indium gallium aluminum phosphide In2GaAlP4 (P-4m2), (001) in-plane biaxial strain of -1% by DFT (PBEsol) -> m_e* 0.12 m_e
yttrium tantalate (P2_1), (001) in-plane biaxial strain of -1% by DFT (PBEsol) -> m_e* 1.46 m_e
ordered CdTe0.75Se0.25 (P-43m), under +5.4% shear between [001] and [110] by DFT (PBEsol) -> m_e* 0.05 m_e
Hf3SiO8 (Immm), (100) in-plane biaxial strain of -1.5% by LAK -> m_e* 0.96 m_e
GeHf5N8 (I-4) by DFT (PBEsol) -> m_e* 0.67 m_e
barium calcium titanium oxide BaCaTi2O6 (P4mm) by MS2 (remark: doubtful) -> m_e* 0.75 m_e
ordered Hg0.5Zn0.5S (P3m1) by PW91 -> m_e* 0.07 m_e
GeCrTe3, isolated sheet, strained +2.4% along both in-plane axes by DFT (PBE) -> m_e* 0.62 m_e
TiSiC2 (P3m1), (0001) in-plane biaxial strain of +1.5% by r2SCAN meta-GGA (remark: doubtful) -> m_e* 0.92 m_e
sodium tantalum niobium oxide Na2TaNbO6 (R3) by DFT (PBE) (remark: doubtful: the k-points may have missed a band edge, or a crossing of bands) -> m_e* 2.92 m_e
W2TeO9 (Cmmm), under +4.5% shear between [100] and [001] by DFT (PBE) (remark: doubtful) -> m_e* 0.26 m_e
copper cadmium oxide Cu2CdO4 (I4_1/a) by DFT-LDA (remark: doubtful: the gap is so narrow that the bands may be inverted) -> m_e* 1.33 m_e
ZrBr4 (P2/c), +3% biaxial strain in the (001) plane, other dimensions held by DFT-LDA -> m_e* 2.37 m_e
titanium platinum sulfide TiPtS4 (P2/m) by PBE+D3(BJ) (remark: doubtful: the gap is so narrow that the bands may be inverted) -> m_e* 0.38 m_e
zirconium tin sulfide ZrSn4S10 (P-3m1) by PBE+D3(BJ) -> m_e* 0.59 m_e
ordered Ga0.625Al0.375S (P3m1) by PBE+D3(BJ) -> m_e* 0.67 m_e